Within r2SCAN+rVV10, tetrakis(dimethylamido)hafnium adsorbed on a full inhibitor layer of octylphosphonic acid (bound by OctPO3H2 → PC8H18O3* + ½ H2; 5.7 per nm²), less one molecule per cell, on clean (0001) facet of Ru (1.57 nm² of surface per supercell) (remark: not checked against measurements; the reference layer relaxed to a lower form) is found to have a molecular adsorption energy (negative if bound) of -0.74 eV.